Computed values

- BiAlO3(11-20) [R3c]/KBr(110) [Fm-3m] stack: r²SCAN+rVV10 work of separation 0.569 J/m², shortest distance across 2.60 Å, interface dipole 1.24 eV
- SiO2(001) [P4_12_12] on a CaCN2(01-12) [R-3m] substrate: r²SCAN+rVV10 with HSE06 band edges valence offset (film less substrate) -2.35 eV, conduction offset (film less substrate) 0.352 eV